| Formula | Symmetry | Case | Theory | Calculated VBM–CBM gap [eV] |
|---|---|---|---|---|
| Ba3CaSe4 | Cmmm | on the lattice of Ba3CaTe4 | DD-RSH-CAM+SOC | 3.48 |
| TiMo₂N | P4/nmm | - | DFT-HSE06 | 0.00 |